Computed values

[PBE+U] Cr2SbO6 [P42/mnm, No. 136]: volume per atom = 10.7 Å3/atom